Simulation summary

diamond cubic silicon (Fd-3m), iridium on a lattice site, charge state +1 by r²SCAN => distance from Ir to Si (the 4 nearest Si) 2.33 Å, stretching force constant between Ir and Si (the 4 nearest Si) 10.1 eV/Å²